Computed values

r2SCAN gives the (10-11) surface of PdIr (R-3m) (7.1 Å film) a density of states within about 0.2 eV of the Fermi energy of 1.269 states/eV per atom.
LDA predicts that TiVGe2Si2 (100) (No. 5) (4.2 Å film) has a density of states within about 0.2 eV of the Fermi energy of 0.590 states/eV per atom.
PBE gives NbWMo (No. 42) a density of states within about 0.2 eV of the Fermi energy of 0.488 states/eV per atom and a mean magnitude of the group velocity on the Fermi surface of 7.876 10⁵ m/s.
PBEsol gives the (101) surface of BaCr2As2 (I4/mmm) (7.6 Å film) (remark: not the ground state; doubtful) a density of states within about 0.2 eV of the Fermi energy of 0.722 states/eV per atom, a spin polarization near the Fermi level of 14.65 % and a maximum atom-resolved spin moment of 2.167 Bohr magnetons.
r2SCAN gives Y2Al3SnSi (010) (No. 8) (10.3 Å film) a density of states within about 0.2 eV of the Fermi energy of 0.429 states/eV per atom.
r2SCAN predicts that Si2CGe (No. 26) has a density of states within about 0.2 eV of the Fermi energy of 0.067 states/eV per atom.
rVV10 gives 1T-platinum(IV) selenide a density of states within about 0.2 eV of the Fermi energy of 0.235 states/eV per atom.
LDA predicts that ordered Sn0.25Ge0.75 (No. 160) has a density of states within about 0.2 eV of the Fermi energy of 0.091 states/eV per atom.